## gallium nitride GaN, Cd-Ga pair (Cd_{Ga}–Gaᵢ), charge +1, spin 1/2, about Cs symmetry, nucleus: N with 4 Ga at 1.94 to 1.97 Å, 2.79 Å from the atom with the most spin
HSE results
remark: this charge is never the stable one
isotropic hyperfine parameter A_iso of ¹⁴N: 29.0 MHz
axial part b of the ¹⁴N hyperfine interaction (A∥ = a_iso + 2b): 3.01 MHz
quadrupolar coupling constant CQ for nitrogen-14: 0.63 MHz
EFG asymmetry parameter η: 0.56
local spin population from Voronoi analysis: 0.065 electrons
site-projected net spin of s character (PAW sphere): 0.010 electrons

## aluminum nitride AlN, Ga-vacancy pair (Ga_{Al}–V_{N}), charge 0, spin 1/2, about C1 symmetry, nucleus: N with 4 Al at 1.88 to 1.90 Å, 4.79 Å from the atom with the most spin
DD-PBE0 on HSE06 geometries results
isotropic hyperfine parameter A_iso of ¹⁴N: 16.9 MHz
axial part b of the ¹⁴N hyperfine interaction (A∥ = a_iso + 2b): 1.76 MHz
quadrupolar coupling constant CQ for nitrogen-14: -0.12 MHz
local spin population from Voronoi analysis: 0.042 electrons

## h-BN, Be-N pair (Be_{B}–N_{B}), at the measured lattice, charge 0, spin 1/2, about Cs symmetry, nucleus: N with 1 N at 1.34 Å, 1 B at 1.45 Å and 1 Be at 1.59 Å, 1.34 Å from the atom with the most spin
r²SCAN on HSE06 geometries results
remark: in a test radical the isotropic part was over 25% off the all-electron value
isotropic hyperfine parameter A_iso of ¹⁴N: 6.45 MHz
axial part b of the ¹⁴N hyperfine interaction (A∥ = a_iso + 2b): 9.66 MHz